Within ωB97M-V//ωB97X-D3(BJ), the gas-phase dissociative electron attachment e⁻ + WCl5(OiPr) → WCl4(OiPr)⁻ + Cl (remark: not checked against measurements; far from the other functionals) is found to have a thermochemical threshold energy at 0 K of -0.87 eV.

hydrogen interstitial close to the amorphous SiO$_2$/amorphous InGaZnO$_4$ interface (a-SiO$_2$, 1.5 Å from interface 1, 1 O (q = +1) or 1 In + 1 Zn (q = -1) neighbors, E$_F$ at a-InGaZnO$_4$ VBM, chemical potential from the H$_2$ molecule) was studied in hybrid DFT (HSE06) (remark: one site in one model; not converged with the cell's size; its depth differs with its charge; not checked against measurements), where its formation energy (charge -1) equals 4.57 eV.